First-principles data

Within r2SCAN, Ca₂SnO₂Se₂ in C2/m is found to have a r2SCAN band gap without spin-orbit coupling of 1.98 eV.
SrAl in P6₃/mmc was studied in r2SCAN+rVV10, where its spectral width of the indefinite-permittivity range equals 0.00 eV and its average interband contribution to Im(ε) in the 800–2500 nm range equals 21.
Within r2SCAN, Sr₄ZnRe₂O₁₂ in R-3m is found to have an electron DOS mass mde of 6.5 m_e, an effective density of states for electrons at T = 300 K of 4.2e+20 cm^-3, an energy of the next conduction band above the lowest one of 0.02 eV, a mh of 2.9 m_e, a density-of-states mass md* for holes of 11 m_e and an effective DOS Nv (T = 300 K) of 9.2e+20 cm^-3.
Gd3Au3Bi4 in I-43d was studied in r2SCAN+rVV10, where its Bi 6s orbital occupancy per atom equals 1.7, its Bi 6s-band center vs. VBM (occupied states) equals -10.92 eV, its Bi 6p orbital occupancy per atom equals 3.6 and its Bi 6p-band center vs. VBM (occupied states) equals -2.61 eV.
Within r2SCAN, Nb₅W₃ in P4/mmm is found to have a nearest-neighbour Nb–W distance of 2.77 Å.
C₁₅H₁₅F₃N₂O₂S in P-1 was studied in r2SCAN+rVV10, where its nearest-neighbour H–N distance equals 1.02 Å, its nearest-neighbour C–H distance equals 1.08 Å, its nearest-neighbour C–O distance equals 1.23 Å, its nearest-neighbour C–N distance equals 1.33 Å, its nearest-neighbour C–F distance equals 1.34 Å and its smallest carbon–carbon separation d_min equals 1.36 Å.
Within r2SCAN+rVV10 shifted to the HSE06 gap, Na₂Sc₂USe₆ in C2/m is found to have a RI (long-wavelength limit) of 2.39, an optical dielectric constant of 5.69, a n at 589 nm of 2.55, a birefringence Δn at long wavelengths of 0.242, a birefringence value (Δn) at λ = 589 nm of 0.343 and a lowest photon energy with direct absorption coefficient α_dir ≥ 1 μm⁻¹ of 2.38 eV.
Within r2SCAN, Cu₁₀Zn₄FeGe₅S₂₀ in C2 is found to have a conduction-band effective mass of 12.00 m_e.
ZrNbMo₂ in P4/mmm was studied in r2SCAN, where its real part ε1 of the complex permittivity for 633 nm light equals -3.4 and its imaginary part of the dielectric constant at a wavelength of 633 nm equals 17.
In₃GaO₆ in Ia-3 was studied in r2SCAN, where its average In Bader charge equals 1.95 e, its average Ga Bader charge equals 1.99 e and its average O Bader charge equals -1.31 e.
CaSn₃O(PO₄)₃ in P2₁/m was studied in r2SCAN, where its Fermi-level density of states g(EF) in the presence of SOC equals 0.05 per eV per atom.
Within r2SCAN+rVV10, RuAuSb₆ in C2/m is found to have an atomic volume of 26.4 Å3/atom.